Calculated properties

Ca3La3Au4 [Amm2] | r2SCAN | reflectivity at 450 nm: 55 % | reflectivity at 550 nm: 65 % | reflectivity at 633 nm: 65 % | reflectivity at 650 nm: 65 %
Sc3Rh2Si3 [Cmcm] | r2SCAN | reflectivity at 450 nm: 47 % | reflectivity at 550 nm: 44 % | reflectivity at 633 nm: 49 % | reflectivity at 650 nm: 49 %
SrPd2Ga3 [P6/mmm] | r2SCAN | reflectivity at 450 nm: 45 % | reflectivity at 550 nm: 53 % | reflectivity at 633 nm: 66 % | reflectivity at 650 nm: 68 %
NbMnFeGa [F-43m] | r2SCAN | reflectivity at 450 nm: 53 % | reflectivity at 550 nm: 51 % | reflectivity at 633 nm: 48 % | reflectivity at 650 nm: 48 %
Sr2Pt3GaAl4 [P-4m2] | r2SCAN | reflectivity at 450 nm: 63 % | reflectivity at 550 nm: 71 % | reflectivity at 633 nm: 69 % | reflectivity at 650 nm: 67 %
RhZnSn [P4/nmm] | r2SCAN | reflectivity at 450 nm: 39 % | reflectivity at 550 nm: 32 % | reflectivity at 633 nm: 45 % | reflectivity at 650 nm: 50 %
Y2ZrGaN [P4/mmm] | r2SCAN | reflectivity at 450 nm: 54 % | reflectivity at 550 nm: 54 % | reflectivity at 633 nm: 54 % | reflectivity at 650 nm: 54 %
Sc4MnGa3 [R-3m] | r2SCAN | reflectivity at 450 nm: 51 % | reflectivity at 550 nm: 51 % | reflectivity at 633 nm: 49 % | reflectivity at 650 nm: 49 %
ZrPd9Sn2 [P4/mmm] | r2SCAN | reflectivity at 450 nm: 58 % | reflectivity at 550 nm: 65 % | reflectivity at 633 nm: 60 % | reflectivity at 650 nm: 60 %
ZnGa4Al [C2/c] | r2SCAN | reflectivity at 450 nm: 88 % | reflectivity at 550 nm: 88 % | reflectivity at 633 nm: 87 % | reflectivity at 650 nm: 87 %
ordered Hf0.5Zr1.5Cu [P4/mmm] | r2SCAN | reflectivity at 450 nm: 48 % | reflectivity at 550 nm: 58 % | reflectivity at 633 nm: 59 % | reflectivity at 650 nm: 60 %
La2RuPdC [P4/mmm] | r2SCAN | reflectivity at 450 nm: 44 % | reflectivity at 550 nm: 51 % | reflectivity at 633 nm: 54 % | reflectivity at 650 nm: 55 %
YCo3Cu2 [P6/mmm] | r2SCAN | reflectivity at 450 nm: 56 % | reflectivity at 550 nm: 58 % | reflectivity at 633 nm: 58 % | reflectivity at 650 nm: 58 %
Ti4SiN3 [P6_3/mmc] | r2SCAN | reflectivity at 450 nm: 54 % | reflectivity at 550 nm: 71 % | reflectivity at 633 nm: 68 % | reflectivity at 650 nm: 68 %
LaMg2Ag4 [I4/mmm] | r2SCAN | reflectivity at 450 nm: 57 % | reflectivity at 550 nm: 67 % | reflectivity at 633 nm: 67 % | reflectivity at 650 nm: 67 %
LaIrIn4Ga [P4/mmm] | r2SCAN | reflectivity at 450 nm: 55 % | reflectivity at 550 nm: 61 % | reflectivity at 633 nm: 61 % | reflectivity at 650 nm: 61 %